Calculated properties

formula, space group, theory, remark, top zone-centre optical mode [1/cm]
Zn₂Si₅O₁₂, "P2₁2₁2₁, No. 19", r²SCAN, without LO-TO splitting, 1231
LiTiOF₃, "P2₁, No. 4", r2SCANh, without LO-TO splitting, 869
CrNbO4, C2/m, r2SCAN+U, without LO-TO splitting, 895
actinium zirconium niobium oxide (AcZrNbO₆), "P312, No. 149", PBE0, without LO-TO splitting, 736
CdZnTe2, I-42d, HSE06+D3, without LO-TO splitting, 193
titanium vanadium oxide (TiV₂O₇), "Cmmm, No. 65", r2SCAN+U, without LO-TO splitting, 1037
guyanaite (chromium(III) oxyhydroxide), "Pmn2₁, No. 31", r2SCAN+U, without LO-TO splitting, 2438
Rb2HfO3, P21, r2SCAN0, without LO-TO splitting, 818